| Compound | Symmetry | System | observed | Method | Remark | Result |
|---|---|---|---|---|---|---|
| platinum(II) sulfide | #84 | - | PtS (cooperite, P42/mmc): density 10.254 g/cm³ (X-ray) | HSE06 hybrid DFT | - | lattice constant a 6.426 Å; lattice constant c 6.593 Å; density 11.09 g/cm³; mean distance to the nearest neighbour 2.317 Å; shortest distance from S to its first shell of neighbours 2.306 Å; longest distance from S to its first shell of neighbours 2.344 Å |
| S2 Se6 Sn3 W1 | #156 | - | - | r2SCAN meta-GGA | doubtful: it includes the strain energy of another functional's geometry | formation energy -0.19 eV/atom |
| ordered Ta₀.₄Nb₀.₆ | #139 | on the lattice of Ta2Mo3 | - | HSE06 hybrid DFT | - | density of states within about 0.2 eV of the Fermi level 1.030 states/eV per atom; shear modulus (Hill average) 61.54 GPa; Young's modulus (Hill average) 171.5 GPa; elastic constant C11 378.1 GPa; elastic constant C12 206.3 GPa; elastic constant C13 213.4 GPa |
| ordered SnS₁.₅Se₀.₅ | #12 | +2% biaxial strain in the (001) plane, other dimensions held | - | r2SCAN+D3(BJ) | - | electron effective mass 0.42 m_e |
| C1 N2 Nb1 W2 | #38 | -3% uniaxial strain along [100] | - | DFT-LDA | - | density of states within about 0.2 eV of the Fermi level 0.307 states/eV per atom |
| Lu₂Mo₂C₃ (lutetium molybdenum carbide) | #12 | - | - | r2SCAN meta-GGA | - | computed band gap 0.00 eV |
| MgLaPtIn₃ intermetallic | #51 | - | - | MACE-MPA-0 (machine-learned potential) | - | volume 23.7 Å³/atom |
| ZrPdGa intermetallic | #194 | - | - | DFT (PBEsol) | - | volume 16.6 Å³/atom |
| Ti₂CrN₃ (titanium chromium nitride) | #139 | -0.75% biaxial strain in the (001) plane | - | DFT (PBEsol) | - | energy relative to the unstrained cell 2.384 meV/atom; mean in-plane stress, positive in tension -5.369 GPa |
| SrGa₂As₂ (strontium gallium arsenide) | #194 | on the lattice of SrGa2P2 | - | r2SCAN meta-GGA | - | elastic constant C33 145.7 GPa; elastic constant C44 51.71 GPa; Poisson's ratio (Hill average) 0.255; longitudinal speed of sound in a polycrystal 5.236 km/s; transverse speed of sound in a polycrystal 3.005 km/s; elastic Debye temperature 352.7 K |
| arsenic trichloride | #148 | at 1.5 GPa | - | HSE06+D3 | - | computed smallest direct gap 4.803 eV |
| Al1 As1 S1 Si1 | #156 | - | - | rev-vdW-DF2 | - | formation energy -0.53 eV/atom |
| ordered HgBeSe₀.₅Te₁.₅ | #156 | - | - | DFT (PBEsol) | - | volume 26.7 Å³/atom |
| hexagonal lanthanum oxide | #164 | +1.5% shear strain between [1-100] and [0001] | - | r2SCAN meta-GGA | - | energy relative to the unstrained cell 0.742 meV/atom; shear stress 0.967 GPa |
| Zr₆FeCd₅ intermetallic | #71 | on the lattice of Zr6FeZn5 | - | DFT (PBEsol) | - | density of states within about 0.4 eV of the Fermi level 0.651 states/eV per atom |
| W₂CoPt₉ intermetallic | #123 | - | - | PET-OMat-S (machine-learned potential) | - | shear modulus (Hill average) 87.92 GPa; Young's modulus (Hill average) 234.8 GPa; elastic constant C11 326.9 GPa; elastic constant C12 191.9 GPa; elastic constant C13 196.8 GPa; elastic constant C33 317.0 GPa |